With r2SCAN+rVV10, we obtain for rhombohedral SnAs2Se4 (space group R-3m) a density ρ of 5.778 g/cm3, an average nearest-neighbour interatomic distance of 2.735 Å, a lattice parameter a of 3.888 Å, a c-axis length of 38.50 Å and a mean As-site bond distance (CN = 6) of 2.739 Å.

With r2SCAN, we obtain for trigonal CaSiSeO6 (space group P312) a density ρ of 4.083 g/cm3, an average nearest-neighbour interatomic distance of 1.850 Å, a lattice parameter a of 4.734 Å, a c-axis length of 5.096 Å and a mean Si-site bond distance (CN = 6) of 1.783 Å.